| Formula | Symmetry | Case | Functional | Remark | Result |
|---|---|---|---|---|---|
| dhcp Pd | P6_3/mmc | -1.6% [11-20] uniaxial strain | r2SCAN meta-GGA | without LO-TO splitting | highest optical phonon frequency at Γ 219 cm⁻¹ |
| triclinic Al1 Ga3 Te6 | P1 | - | PBEsol+D3(BJ) | - | heat of formation -0.2 eV atom⁻¹ |
| rhombohedral Mg1 Te4 Y2 | R-3m | - | r²SCAN+D3(BJ) | - | lowest Γ-point phonon frequency excluding acoustic modes (imaginary reported as negative) 33.09 cm⁻¹ |
| CrMn2Si | Fm-3m | - | r2SCAN meta-GGA | - | elastic stiffness constant C44 150.8 GPa; Poisson's ratio (Hill) 0.289; polycrystalline longitudinal sound velocity 8.050 km/s; v_t (polycrystal) 4.385 km/s; Θ_D (elastic) 661.4 K |